When the reaction H(g) + SiH3* → SiH2* + H2(g) (abstraction by a radical) at a surface Si atom on 3C-SiC(001)-2x1, H-covered except at the site (with an H-terminated Si neighbour, 1.52 nm² supercell) is calculated with r2SCAN+rVV10 (remark: not checked against measurements), the ΔE<sub>rxn</sub> from the separated reactants to the separated products is -0.86 eV, the E<sub>rxn</sub> with the gaseous product still adsorbed, relative to the separated reactants is -0.88 eV and the desorption energy of the volatile product is 0.03 eV.
When the reaction Si3H8* → SiH3SiH2* + SiH3* on Co/Si-terminated CoSi(100) precovered with 1.9 (Cp) per nm² (1.56 nm² cell) is calculated with optB88-vdW//rev-vdW-DF2 (remark: not checked against measurements; an adsorbate has partly split; an adsorbed state may be short-lived; it may split as it lands), the energy change of the surface reaction, each species adsorbed on its own is -0.66 eV.
We ran r2SCAN+rVV10 on the etch step *Al + *NH2 + HBr(g) → *Al-Br + NH3(g) (HBr turning NH2 into NH3; once the site has reacted with 1 HBr) on AlN(10-10), with one OH on each top Al and one H on each top N (0.93 nm² cell) (remark: not checked against measurements; the surface is metastable, as it has a lower form) and found that its ΔE (separated reactants → separated products) is 0.35 eV.
When Cu(111): cyclo[CCH(O)CHCHCH]* → cyclo[CCHCHCHCH]* + O* is calculated with rev-vdW-DF2 (remark: not checked against measurements), the energy change of the surface reaction, each species adsorbed on its own is -0.20 eV.
We ran rev-vdW-DF2 on the surface reaction SiCl<sub>2</sub>F_ads → SiClF_ads + Cl_ads on Ti<sub>5</sub>Si<sub>3</sub>(0001), Si/Ti termination (remark: not checked against measurements; the program warned about an electronic state) and found that its energy change of the surface reaction, each species adsorbed on its own is -1.41 eV.
When the etch step (*Si)(*SiH)2SiI + I2(g) → (*SiH)2SiI2 + *SiI (I2 breaking the Si-Si back bond) on H-covered Si(110) with one adatom bound to each topmost Si (1.25 nm² supercell) is calculated with RPBE//r2SCAN+rVV10 (remark: not checked against measurements; a ligand bridges two atoms, which the equation doesn't show; other bonds change too), the reaction energy from separated reactants to product is 1.34 eV.
When Si<sub>3</sub>H<sub>8</sub>* → SiH<sub>3</sub>SiH<sub>2</sub>* + SiH<sub>3</sub>* over NiSi(111) terminated by Ni and Si, acac precoverage 1.9 nm⁻² (1.54 nm² cell, acac: acetylacetonate) is calculated with r2SCAN+rVV10//rev-vdW-DF2 (remark: not checked against measurements; an adsorbed state may be short-lived), the energy change of the surface reaction, each species adsorbed on its own is -1.37 eV.
We ran rev-vdW-DF2//r2SCAN+rVV10 on the reaction CH2CH(CH3)2* → H* + CH2C(CH3)2(g) (β-hydride elimination; the group's β H atom goes to a surface Ge atom that is two bonds from its site) at the two atoms of one dimer (Ge-CH2CH(CH3)2 and Ge-H) on 2×1-reconstructed Si(001) surface with its top layer of Ge, otherwise clean (2.36 nm² surface cell) (remark: not checked against measurements; a state with two lone dangling bonds may have a lower, spin-polarized form) and found that its ΔE<sub>rxn</sub> (to separated products) is 1.87 eV, its ΔE<sub>rxn</sub> to the adsorbed products, prior to product desorption is 0.81 eV and its energy of desorption of the volatile reaction product is 1.06 eV.
We ran RPBE//r2SCAN+rVV10 on the etch step *PH2 + *PH → *P + PH3(g) (PH3 forming from PH2 and a neighbouring PH; once the site has reacted with 3 HCl) on bare (110)-oriented GaP substrate (1.25 nm² supercell) (remark: not checked against measurements; other bonds change too; the initial surface may have a lower form) and found that its reaction energy (to the separated products, at the best site found) is 0.08 eV.
When H<sub>2</sub>O* → OH* + H* on Rh(111) precovered with 3.0 CH<sub>2</sub>CHCH<sub>2</sub>/nm² (1.01 nm² surface supercell) is calculated with RPBE//rev-vdW-DF2 (remark: not checked against measurements), the energy change of the surface reaction, each species adsorbed on its own is 0.41 eV.
When the reaction Hf-O + NH3 → Hf-NH2 + H-O of one molecule with one Hf-O bond in amorphous-phase La<sub>2</sub>Hf<sub>2</sub>O<sub>7</sub> (at one typical bond) is calculated with rev-vdW-DF2 on r2SCAN+rVV10 geometries (remark: the same calculation in r2SCAN+rVV10 missed its lab check on reaction energies; a learned potential made the glass; the search is unsure in glasses with a metal; the attacked bond doesn't fully break), the reaction energy relative to the gas-phase molecule and the pristine glass (negative = exothermic) is 1.91 eV.
When the etch step (*Ge)2(*GeH)GeF + F(g) → (*Ge)(*GeH)GeF2 + *Ge• (F• breaking the Ge-Ge back bond) on Ge(100)-(2×1) surface with every surface dimer terminated by one H per atom (surface unit cell of 1.28 nm²) is calculated with HSE06-D3(BJ)//r2SCAN+rVV10 (remark: not checked against measurements; its electronic state is in doubt), the reaction energy ΔE = E(product) − E(separated reactants), most favorable site found is -2.89 eV.